Calculated properties

alpha-quartz germanium dioxide, pair made of substitutional Si on the Ge site and substitutional Si on the Ge site, charge 0, C1 symmetry, local vibrational mode: the 9th highest of 16, in a phonon gap; r²SCAN; fraction of the mode's kinetic energy on an O atom 1.62 Å from the defect's Si (larger fraction of 2 such atoms): 0.05; fractional contribution to the mode's kinetic energy from the 3rd largest contributor of 3 oxygen atoms 1.63 Å from the defect's silicon: 0.04; KE(O)/KE(mode) for O at 1.62 Å from defect Si (lower ratio of 2 such atoms): 0.03; angle between the c axis and the displacement of the other of the two Si atoms in the defect: 35 degrees
a Si dangling bond (backed by three Si) near the interface of HfO2 on Si(001), 0.6 Å into the Si from interface 1, the upper (001) face of Si against HfO2, total charge 0, reaction: Si-H + NH3 → Si-NH2 + H2; HSE (remark: one path at one site in one model; the bonds that change differ from those named; not checked against measurements); forward energy barrier: 0.32 eV; back-reaction barrier, Eb,rev: 0.49 eV; total-energy change from initial to final state: -0.17 eV
magnesium oxide, pair made of substitutional Sc on the Mg site and substitutional Sc on the Mg site, in its lowest form at each charge; DD-r²SCAN (remark: not checked against measurements); Ω_rel at q = 0: 11.2 Å³
a-InZnO (In:Zn = 5:1), O atom (of those within 4 Å) whose 1s level changes most at interstitial H (charge -1); HSE06 ΔSCF on r²SCAN geometries (remark: not checked against measurements; a learned potential made the glass; some sites aren't minima in HSE06; some sites include a lasting rearrangement of the glass; most sites probably have a lower form); 1-sigma scatter of the oxygen 1s core-electron binding energy shift (ΔCEBE) across 30 sites: 0.32 eV
amorphous In-Ga oxide (In:Ga = 2:1), O atom (bonded to 2 In and 2 Ga; 2.58 Å from the defect) at an O vacancy holding one H (charge -1; as H on metal; the missing O was bonded to 4 In; nearest metals In at 2.1 Å, In at 2.2 Å, In at 2.3 Å, In at 2.4 Å and Ga at 2.7 Å); LAK on r²SCAN geometries (remark: such values missed their lab check; a learned potential made the glass; it may ionize in a larger cell; metals trap two of the electrons, and in HSE06 such forms are almost never as stable as charge +1); ¹⁷O C_Q: 3.24 MHz
bare β-Si3N4(0001), N atom (bonded to 2 C and Sn; N-C 1.44 Å, N-Sn 2.04 Å) of intact adsorbed Sn(NMe2)4, coverage 0.67 per nm²; HSE06 ΔSCF on r²SCAN+rVV10 geometries (remark: not checked against measurements; the surface is metastable, as it has a lower form); N 1s XPS peak shift in binding energy, referenced to the N site bonded to 2 C and Sn in the gas-phase TDMASn precursor: 0.59 eV
β-gallium oxide, substitutional Ni on the Ga site, octahedral Ga site, charge +1, no free-carrier scattering, 1e20 defects/cm³; HSE06 (partly with r²SCAN force constants) + T-matrix and Boltzmann transport (remark: the same calculation in r2SCAN missed its lab check on dopants that give free carriers; the defect's scattering is probably a little low; the change in the bonds probably reaches beyond the atoms calculated); mean phonon-defect scattering rate at 1.5 THz (force-constant perturbation only): 0.59 ns⁻¹; mean phonon-defect scattering rate at 2 THz (force-constant perturbation only): 2.4 ns⁻¹; mean phonon-defect scattering rate at 3 THz (force-constant perturbation only): 10 ns⁻¹; mean phonon-defect scattering rate at 4 THz (force-constant perturbation only): 37 ns⁻¹; mean phonon-defect scattering rate at 6 THz (force-constant perturbation only): 53 ns⁻¹
clean NiSi(010) surface (indexed in Pnma with b as the shortest axis), Cl atom (bonded to Si of the surface) of reacted WCl5 (split into Cl4W (on Ni and Si) and Cl (on Si)), coverage 0.89 per nm²; RPBE ΔSCF on r²SCAN+rVV10 geometries (remark: not checked against measurements; the thin slab distorts; the surface is metastable, as it has a lower form; other products may be lower); Cl 2p3/2 BE shift (after adding the work function of the surface without adsorbates, reference: Cl attached to H in HCl vapor): -4.30 eV
amorphous In-Ga-Zn-O (In:Ga:Zn = 5:1:3), O atom (bonded to 1 Ga and 2 Zn at 1.81 to 2.01 Å), defect-free, quenched sample 6; r²SCAN with semicore states (remark: such values missed their lab check; a learned potential made the glass); ¹⁷O C_Q: 3.15 MHz
EI channel yielding rearranged [N(Si(CH3)3)2]⁺ and neutral MoCl5 from gas-phase MoCl5(N(Si(CH3)3)2), with 2 electrons outgoing, hmds: bis(trimethylsilyl)amido; r²SCAN-D4//ωB97X-D3(BJ) (remark: not checked against measurements); Eth (thermochemical, 0 K): 7.19 eV
short-circuited ZrN(111)/Al0.75Y0.25N(0001)/ZrN(111) capacitor with a wurtzite film and N-terminated electrodes, 8 cation planes thick, ordered alloy with zigzag chains of the rarer cation, rock-salt ZrN strained to fit the film, single domain; r²SCAN+rVV10 (remark: not checked against measurements; an electrode reconstructed; an interface reacted); bulk-normalized out-of-plane polarization at the film's midplane: 97 %
scandium-doped HfO2, monoclinic P21/c polymorph, 12.5% cation-site substitution, 3.12% of O sites vacant as compensation, clamped to the polar phase's (001) plane at 0% biaxial strain, in its own lowest orientation, one quasi-random Hf28Sc4O62 cell; GGA-PBEsol (remark: not checked against measurements); mean static relative permittivity at constant strain: 17.7; strain-clamped static relative permittivity normal to the film, longest cell axis out of plane and unique twofold axis in plane: 15.6; ε∞ (mean): 4.89; ε_min^S (static, smallest principal value): 15.1; median principal value of the static relative permittivity tensor, constant strain: 18.9; highest principal component of the static clamped-strain permittivity: 19.0
amorphous In-Ga-Zn-O (In:Ga:Zn = 1:3:6), Ga atom (neighbours O at 1.86, 1.89 and 1.91 Å; H at 2.09 Å; nearest metal Zn at 3.07 Å; 2.09 Å from the defect) with the most spin in its sphere at an O vacancy holding one H (charge 0; as H on metal; the missing O was bonded to 2 Ga and 2 Zn; nearest metals Ga at 1.8 Å, Ga at 2.1 Å, Zn at 2.5 Å, Zn at 2.9 Å and Zn at 2.9 Å); r²SCAN (remark: not checked against measurements; a learned potential made the glass; this method's Ga and In couplings were 30 to 70% too small in two measured radicals; the isotropic part lacks core polarization; this form is never the stable one in HSE06); a_iso for ⁶⁹Ga: 1480 MHz; ⁶⁹Ga hyperfine tensor principal component with the smallest absolute value: 1427 MHz; principal ⁶⁹Ga hyperfine coupling constant of intermediate magnitude: 1429 MHz; ⁶⁹Ga hyperfine tensor eigenvalue of greatest magnitude: 1585 MHz
aqueous-phase scission of the gallium–antimony bond in Ga(OH)2(H2O)-SbH2 (a molecular model for GaSb) by HBr, 3 further explicit waters, etchant at 1 mol/L, its parts already together, a path on which the metal first binds the new group; ωB97M-V/C-PCM//B3LYP-D4 (remark: this method missed its lab check; the metal has fewer neighbors than in many solids, so may react far more easily than its film; the metal may hold too few waters; ωB97M-V's barriers on metals are below measured ones); Gibbs free energy of activation ΔG‡ at 25 °C for the greatest climb from the reactants or any previously reached minimum: 119.5 kJ/mol; log10 of the per-bond transition state theory rate in s⁻¹ at 25 °C with 1 M preformed etchant complex: -8.1
cubic dysprosium oxide, substitutional Bi on the Dy site, on the 8a site with 6 O neighbours at a mean 2.28 Å; r²SCAN with HSE06 band edges (remark: a further charge may be stable); highest stable charge state: 2 e; lowest thermodynamically stable charge state: -2 e
hydroxyl-terminated bixbyite In2O3(111) with 3.4 bridging OH groups per square nanometer, F atom (in F5W; bonded to W; F-W 1.89 Å) of the adsorbed product of the step O-H* + WF6 → O-WF5* + HF, coverage 0.56 per nm²; HSE06 ΔSCF on r²SCAN+rVV10 geometries (remark: its lab check passed, but had no case like this; the product may have lower forms; less sure, as electrons probably drifted into a level that the hole pulls down); binding energy Eb of the fluorine 1s level with respect to the vacuum level of the surface without adsorbates (calibrated to one measured line): 689.67 eV
cobalt disilicide (space group Fm-3m), In randomly substituted for Si, 2.9 per 100 lattice sites, or 4% of the Si sites; GGA-PBEsol; shortest In–In distance: 2.74 Å; shortest In–Co distance: 2.45 Å; shortest In–Si distance: 2.67 Å; shortest Co–Co distance: 3.06 Å; shortest Co–Si distance: 2.20 Å; shortest Si–Si distance: 2.48 Å
tetragonal SrTiO3 (space group I4/mcm), vanadium (V, which isn't a vacancy) on Ti's site, net spin 0 μB at charge +1 and 1 μB at charge 0; HISS (remark: depends on the cell's size; may include a distortion of the host itself; this method missed its lab check); donor level (+/0) above Ev: 1.91 eV; donor level (+/0) below Ec: 2.15 eV
indium phosphide, pair made of substitutional O on the P site and substitutional N on the P site, charge +1, Cs symmetry, local vibrational mode: the 3rd highest of 6, shared by the defect's N and O; r²SCAN (remark: the structure may be metastable in r2SCAN); ν_harm: 399 cm⁻¹; vibrational wavenumber in the harmonic approximation using a cell with 64 sites and a single k point: 397 cm⁻¹; harmonic frequency ω with nitrogen-15 substituted for the defect's nitrogen-14 atom: 394 cm⁻¹; harmonic LVM frequency with the defect's ¹⁶O replaced by ¹⁸O: 396 cm⁻¹
amorphous In-Ga-Zn-O (In:Ga:Zn = 3:2:1), O atom (bonded to 2 In and 2 Ga; 2.89 Å from the defect) at interstitial H (charge +1; as a hydroxyl; nearest metals Ga at 2.4 Å, In at 2.6 Å, Ga at 2.7 Å, Ga at 2.7 Å and In at 3.2 Å); r²SCAN (remark: not checked against measurements; a learned potential made the glass; without the cell's charged background, about 0.2 eV higher per unit of positive charge; with the core hole its sign may differ); initial-state ΔBE(O 1s) vs. the O mean in the defect-free film: 0.39 eV; initial-state O 1s core-level binding energy shift relative to the same atom in the defect-free structure: 0.03 eV
second TS of F⁻-induced Al–N bond scission in aqueous AlF2(H2O)-NHAl(OH)2(H2O) (a molecular model of AlN), 3 further explicit waters, etchant at 1 mol/L, a path on which the metal first binds the new group; at this point: Al-N breaks; B3LYP-D4/C-PCM; d(Al–N) for the bond to the leaving group: 3.167 Å; imaginary frequency magnitude: 108 cm⁻¹
thermal MoSi2 ALD on Si-terminated hexagonal MoSi2(10-11) using a MoI4/SiH4 pulse sequence, doses: 10 Pa for 2 s then 100 Pa for 10 s, with 5 s purges; a mean-field microkinetic model on optB88-vdW//rev-vdW-DF2 (worse than guessing on published processes) (remark: this model missed its lab check; growth from the precursor alone may be false; saturation is unsure, as dense layers rebuild the surface; unlimited, CVD-like growth from an endless supply of gas, with solid MoI2 favoured); net areal density of Mo atoms added per cycle at 300 °C: 560 atoms/nm²; net areal density of Si atoms added per cycle at 300 °C: 1100 atoms/nm²
the reaction CH3CH2I* → CH3CHI* + H* on Ir(111) precovered with 4.8 I per nm², 1.03 nm² cell; RPBE//rev-vdW-DF2 (remark: the reactant is unbound in this method, so this means little); energy barrier for the surface reaction from the adsorbed initial state: 1.41 eV
activated complex in the gas-phase protolytic reaction between W(OH)2F4 and H2O that yields W(OH)3F3 and HF, singlet path; ωB97X-D3(BJ); forming H–F bond length: 1.08 Å; H–F Mayer bond order (forming bond): 0.59